Simulation summary

| Crystal | Case | Method | Remark | ΔRA relative to the clean boundary [fΩ m²] | ASR (area-specific resistance) [fΩ m²] | Mean electron reflectance with the (3 -4 0) grain as the incident side [%] | Mean electron reflectance with the (2 -11 10) grain as the incident side [%] | Landauer conductance per unit area [×10¹⁵ S/m²] |
|---|---|---|---|---|---|---|---|---|
| interstitial N at the asymmetric 52.2° grain boundary (3 -4 0)/(2 -11 10) (Σ75) in bcc Mo | site ranked 2 of 147 from the most stable by a learned potential, 0.67 solute atoms per nm² | LAK + Landauer transport | the same calculation in r2SCAN missed its lab check on pure metals' clean boundaries | 0.025 | 1.02 | 54.1 | 53.4 | 0.5254 |